DFT results

compound & space group & case & theory & result \\
\hline
PdCsF₃ & R3̄m, No. 166 & transition: Curie & r2SCAN linear response & mean-field Curie temperature from linear-response theory 766 K; Weiss temperature from linear-response exchange parameters -402 K; magnon bandwidth from linear-response theory 344 meV \\
B2 CoFe & - & transition: Curie & PBE linear response, mean field & mean-field Curie temperature from linear-response theory 2435 K \\
Al₅Ni₈Li₅O₁₈ & Cm, No. 8 & transition: Curie & r2SCAN+U linear response & mean-field Curie temperature from linear-response theory 432 K \\
Ru₃ZrSr₄O₁₂ & P2₁/c, No. 14 & transition: Curie & r2SCAN linear response & mean-field Curie temperature from linear-response theory 653 K; Weiss temperature from linear-response exchange parameters 653 K; magnon bandwidth from linear-response theory 293 meV; spin-wave stiffness D from linear response 462 meV Å² \\